Computed values

Formula  Space group  System  Theory  Lowest zone-centre optic mode frequency (negative when imaginary) [1/cm]
Al2Ge4O11  P-1  -  MACE-MPA-0+D3(BJ) (machine-learned potential)  59.34
ordered In0.5Ga0.5Sb  R-3m  -  PET-OMAD-S (machine-learned potential)  62.40
Hf3CaSr2O9  P4/mmm  -  SevenNet-l3i5 (machine-learned potential)  -127.3
zinc germanium nitride  P3m1  lattice parameters set to ZnSiN2 values  LDA  105.5